First-principles data

According to PET-OMat-S (machine-learned potential), Al6AgSr (#123) has an incompressibility of 58 GPa.
According to HISS, W3Nb2Zr (#123) has an incompressibility of 223 GPa.